{"formula": "rhombohedral Bi2Se3", "case": "N(i)", "xc": "r2SCAN+rVV10", "net atomic charge of N from Bader analysis, defect charge state +2 [e]": -1.18, "net atomic charge of N from Bader analysis, defect charge state -1 [e]": -1.27}